DFT results

Q: What does DFT (r2SCAN) give for rhenium on the iron site (ReFe) (next to 8 Fe) in gupeiite (triiron silicide) (1/24 substitution)?
A: The lattice parameter a is 5.651 Å, the average bond length at the dopant site (8 nearest neighbors) is 2.507 Å and the ΔV_atom/V_atom is 1.596 %.

Task: estimate the DFT (PBEsol) result for a thin film exposing the (110) face of ScAuZnAl (film thickness ~9 Å).
Answer: lattice parameter a 4.542 Å, b lattice parameter 6.423 Å, average nearest-neighbor distance 2.696 Å and separation of the outermost nuclei along the surface normal 7.768 Å

Task: estimate the DFT (PBEsol) result for a thin film exposing the (001) face of Y2PtSi (roughly 7 angstroms thick, using the ordered phase's crystallographic axes).
Answer: lattice parameter a 4.181 Å, b lattice parameter 5.708 Å, average nearest-neighbor distance 2.747 Å and separation of the outermost nuclei along the surface normal 5.847 Å

Task: estimate the DFT (r2SCAN) result for nitrogen on the oxygen site (NO) (1-fold site) in a sheet of cupric sulfate (1/16 substitution) (remark: not the ground state).
Answer: lattice parameter a 4.483 Å, b lattice parameter 7.122 Å, separation of the outermost nuclei along the surface normal 2.764 Å, average distance from the dopant site to its nearest neighbor 1.538 Å and areal strain based on area per atom -0.362 %